First-principles data

r2SCAN with HSE06 band edges gives the S_O defect in Nb₂P₄O₁₅ (No. 4) (Wyckoff 2a (0.16, 0.21, 0.32), at the chemical potential limit that most favors the defect) (remark: further charges may be stable) a formation energy with Fermi level at valence band top (charge +1) of -2.04 eV and a formation energy with Fermi level at valence band top (charge 0) of 0.41 eV.
r2SCAN+rVV10 with HSE06 band edges predicts that the Alᵢ defect in Al₂GaSb₃ (No. 9) (growth conditions most conducive to defect formation) (remark: further charges may be stable) has a formation energy with Fermi level at valence band top (charge +2) of 1.80 eV, a formation energy with Fermi level at valence band top (charge +1) of 0.98 eV and a formation energy with Fermi level at valence band top (charge 0) of 2.54 eV.
r2SCAN with HSE06 band edges predicts that the Alᵢ defect in ordered Ga₀.₅Al₀.₅P (No. 160) (remark: further charges may be stable) has a transition level above valence band (+3/+1) of 0.75 eV and a transition level below conduction band (+3/+1) of 1.51 eV.
r2SCAN+rVV10 shifted to the HSE06 gap gives Ru₂K₄OBr₁₀ (No. 139) a refractive index at 589 nm of 3.65.
r2SCAN with HSE06 band edges gives the La_Ba defect in MgSrBaSi₂O₇ (No. 4) (growth conditions most conducive to defect formation) (remark: further charges may be stable) a formation energy with Fermi level in mid gap of -0.83 eV.
r2SCAN+rVV10 shifted to the HSE06 gap gives FrIBr₆ (No. 12) a direct absorption at 589 nm of 27 per μm.
r2SCAN+SOC gives holes in Bi4GeTe7 (P-3m1) (remark: The undoped crystal's own electrons and holes change the coefficient by 10 μV/K or more up to 10¹⁹ per cm³ at 300 K, up to 10²⁰ at 600 K and up to 10²⁰ at 900 K, and the second set's often at heavier doping and lower temperature too. Those values hang on the gap, and on giving electrons and holes the same relaxation time. r2SCAN can close a real gap. HSE06 gives these bands a gap of 0.01 eV) a Seebeck coefficient at 900 K (doping 1e+18 per cm³) of 6 μV/K and a Seebeck coefficient at 900 K (doping 1e+19 per cm³) of 24 μV/K.
r2SCAN+U predicts that MnOF2 (P21/c) has an electron mass (along a) of 1.7 m_e and an electron mass (along b) of 11 m_e.
r2SCAN predicts that Ga₃RuCo₂Zr₃ (No. 189) has a Curie Weiss temperature of 73 K, a magnon bandwidth of 347 meV, a fastest magnon speed of 120 km/s and a slowest magnon speed of 69 km/s.
r2SCAN+SOC predicts that Pt₉Rh₂Ru (No. 123) has a magnetic anisotropy constant of 0.87 MJ/m³ and a magnetic anisotropy energy of 0.98 meV per magnetic atom.
r2SCAN with HSE06 band edges predicts that the Ba_Bi defect in monoclinic BiBa₂SbO₆ (growth conditions most conducive to defect formation) has a formation energy with Fermi level in mid gap of -0.44 eV.
r2SCAN gives OsBaRb₂O₄ (No. 82) a field gradient Vzz (Os) of 31.4 ×10²¹ V/m² and a field gradient's asymmetry (Os) of 0.00.